{"formula": "(0001) Hf3ZnC2 surface", "sg": "P63/mmc", "xc": "the study of adsorption in HSE06+D4 (starting from r2SCAN's structures)", "H* adsorption energy ΔE_ads (hybrid DFT, HSE06+D4) [eV]": -1.65, "N* adsorption energy ΔE_ads (hybrid DFT, HSE06+D4) [eV]": -3.13, "difference in adsorption energies ΔE_ads(H) − ΔE_ads(N) from D4-corrected HSE06 [eV]": 1.48}
{"formula": "(100) rock salt ZrC surface", "xc": "the study of adsorption in HSE06+D4 (starting from r2SCAN's structures)", "H* adsorption energy ΔE_ads (hybrid DFT, HSE06+D4) [eV]": -0.80, "ΔE_ads(OH) at the HSE06-D4 level [eV]": 0.213, "hydrogen adsorption energy minus OH adsorption energy from HSE06 with the D4 dispersion correction [eV]": -1.01}